DFT results

BiRa$_{2}$TlO$_{6}$ (#87) was studied in r2SCAN meta-GGA, where its minimum bismuth–oxygen bond distance d$_{min}$ equals 2.10 Å, its minimum thallium–oxygen bond distance d$_{min}$ equals 2.23 Å and its minimum radium–oxygen bond distance d$_{min}$ equals 2.90 Å.